Computed values

Task: estimate the HSE06 hybrid DFT result for AgHgInTe₃ in No. 8.
Answer: calculated smallest direct gap 0.402 eV

Task: estimate the HSE06 hybrid DFT result for Au₃TeSe₃Br in No. 160.
Answer: calculated smallest direct gap 1.623 eV

Q: What does HSE06 hybrid DFT give for PbTaNbV₂O₁₁ in No. 160 (-1% (0001) biaxial strain)?
A: The calculated smallest direct gap is 3.851 eV.

Q: What does DSH give for Al₇P₆Sb in No. 8?
A: The calculated smallest direct gap is 1.356 eV.

Q: What does DD-r2SCANH give for Sn2LaTaO6 in R-3?
A: The calculated smallest direct gap is 4.208 eV.

Task: estimate the HISS+SOC result for PbTaNO₂ in No. 99 (at the lattice parameters of CaTaNO₂).
Answer: calculated smallest direct gap 2.483 eV and harmonic average of the effective mass of holes over crystal directions 0.295 m0

Task: estimate the QSGW result for CS₂ in No. 64 (under 4 GPa).
Answer: calculated smallest direct gap 4.527 eV

Task: estimate the r2SCAN+D3(BJ) result for LiBi4Nb3O14 in C2/c.
Answer: calculated smallest direct gap 3.189 eV
As measured, LiBi4Nb3O14 (C2/c) has a band gap of 3.0 eV.

Q: What does HSE06 hybrid DFT give for stannite Cu₂ZnSiTe₄ in No. 121 (+1.5% (110) biaxial strain)?
A: The calculated smallest direct gap is 1.028 eV.
In the lab, unstrained Cu2ZnSiTe4 (stannite, I-42m) shows a band gap of 1.47 eV (300 K, direct).

Task: estimate the r2SCAN+D3(BJ) result for SbAs₃Se₆ in No. 11 (uniaxial strain ∥ [100]: -0.8%).
Answer: calculated smallest direct gap 0.780 eV

Task: estimate the DFT (PBEsol) result for LiRhSe₂ in No. 164.
Answer: calculated smallest direct gap 0.525 eV

Task: estimate the DFT (PBEsol) result for CsAuS2 in Cmcm.
Answer: calculated smallest direct gap 1.430 eV

Q: What does HSE06 hybrid DFT give for CaPb4Te5 in I4/m?
A: The calculated smallest direct gap is 1.744 eV and the median of the energy distribution of optical transitions is 2.932 eV.

Q: What does HSE06 hybrid DFT give for Pb₄GeS₅ in No. 79?
A: The calculated smallest direct gap is 1.065 eV and the median of the energy distribution of optical transitions is 3.491 eV.

Task: estimate the MVS result for Sr4SeTe3 in Cmmm.
Answer: calculated smallest direct gap 2.426 eV

Task: estimate the r2SCAN+D3(BJ) result for C₆H₅ClN₂O₂ in No. 7 (under 2 GPa) (remark: doubtful: the cell isn't fully relaxed).
Answer: calculated smallest direct gap 1.667 eV